crystal & symmetry & case & theory & remark & result \\
\hline
Mn3N & P-6m2 & (11-20) surface, 3.8 Å film & r²SCAN & doubtful & net magnetic moment 1.33 μB per atom \\
RbO$_8$ (100) surface & C2/m & 14.0 Å film & HSE & - & density of states within about 0.2 eV of the Fermi level 0.193 states/eV per atom \\
Hf$_2$Si & I4/mcm & gold substitutional on silicon (Au$_{Si}$), 1 in 8 & r²SCAN & - & substitution energy 1.85 eV \\
Y$_2$FeZnC & P4/mmm & cobalt substitutional on iron (Co$_{Fe}$), 1 in 6 & HSE & - & substitution energy -0.97 eV \\